crystal	symmetry	theory	result
Cr$_2$O$_8$PaSb	I-4m2	r2SCAN+U	average atomic basin volume of chromium from Bader analysis 8.7 Å^3; average atomic basin volume of protactinium from Bader analysis 14.9 Å^3; average atomic basin volume of antimony from Bader analysis 13.8 Å^3; average atomic basin volume of oxygen from Bader analysis 14.3 Å^3
NbSTa	P4/nmm	r2SCAN	average atomic basin volume of tantalum from Bader analysis 17.1 Å^3; average atomic basin volume of niobium from Bader analysis 15.1 Å^3; average atomic basin volume of sulfur from Bader analysis 19.7 Å^3
Au$_3$K$_7$O$_2$	I4/mmm	r2SCAN	average atomic basin volume of potassium from Bader analysis 22.5 Å^3; average atomic basin volume of gold from Bader analysis 54.3 Å^3; average atomic basin volume of oxygen from Bader analysis 20.9 Å^3
LaSSb	P4/nmm	r2SCAN+rVV10	average atomic basin volume of lanthanum from Bader analysis 21.4 Å^3; average atomic basin volume of antimony from Bader analysis 29.3 Å^3; average atomic basin volume of sulfur from Bader analysis 28.2 Å^3
Y2Pd4GaSi3	P-4m2	r2SCAN	average atomic basin volume of yttrium from Bader analysis 15.4 Å^3; average atomic basin volume of palladium from Bader analysis 20.5 Å^3; average atomic basin volume of gallium from Bader analysis 14.5 Å^3; average atomic basin volume of silicon from Bader analysis 15.4 Å^3
RaLaAlO4	P212121	r2SCAN	average atomic basin volume of radium from Bader analysis 25.6 Å^3; average atomic basin volume of lanthanum from Bader analysis 18.2 Å^3; average atomic basin volume of aluminum from Bader analysis 3.5 Å^3; average atomic basin volume of oxygen from Bader analysis 15.1 Å^3
O$_6$Si$_2$V	Pbca	r2SCAN+U	average atomic basin volume of vanadium from Bader analysis 6.9 Å^3; average atomic basin volume of silicon from Bader analysis 2.7 Å^3; average atomic basin volume of oxygen from Bader analysis 14.8 Å^3
SrBeTh2N4	Cmcm	r2SCAN	average atomic basin volume of strontium from Bader analysis 18.5 Å^3; average atomic basin volume of beryllium from Bader analysis 2.0 Å^3; average atomic basin volume of thorium from Bader analysis 18.8 Å^3; average atomic basin volume of nitrogen from Bader analysis 17.7 Å^3
Cu$_2$InMg	P6$_3$/mmc	r2SCAN	average atomic basin volume of magnesium from Bader analysis 6.2 Å^3; average atomic basin volume of copper from Bader analysis 18.7 Å^3; average atomic basin volume of indium from Bader analysis 22.2 Å^3
Al$_2$LaY$_3$	Pmc2$_1$	r2SCAN	average atomic basin volume of lanthanum from Bader analysis 27.9 Å^3; average atomic basin volume of yttrium from Bader analysis 20.6 Å^3; average atomic basin volume of aluminum from Bader analysis 38.3 Å^3
Al$_5$GaZr$_2$	Pbam	r2SCAN	average atomic basin volume of zirconium from Bader analysis 16.2 Å^3; average atomic basin volume of gallium from Bader analysis 20.2 Å^3; average atomic basin volume of aluminum from Bader analysis 16.7 Å^3
GeSe	Imm2	r2SCAN+rVV10	average atomic basin volume of germanium from Bader analysis 22.4 Å^3; average atomic basin volume of selenium from Bader analysis 28.3 Å^3